First-principles data

Compound & System & Functional & Remark & Increase in resistance-area product over the clean boundary [fΩ m²] & Area-specific resistance [fΩ m²] & Average reflection probability R [%] & Landauer conductance per unit area [×10¹⁵ S/m²] \\
\hline
Ag substituting for Al at the Σ5 (310)[001] symmetric tilt grain boundary in θ-CuAl2 & 1.1 solute atoms/nm² & LAK + Landauer transport & the same calculation in r2SCAN missed its lab check on pure metals' clean boundaries; may include another fault beside the boundary; may not be converged & 0.065 & 0.589 & 34.9 & 0.5924 \\
O solute at the Σ19(116)[1-10] symmetric tilt GB in bcc W & interstitial segregant, 1.62 atoms/nm² of boundary & r2SCAN + Landauer transport & this method missed its lab check on pure metals' clean boundaries; the functionals differ widely on the added resistance; may not be converged & -0.030 & 1.27 & 52.8 & 0.4145 \\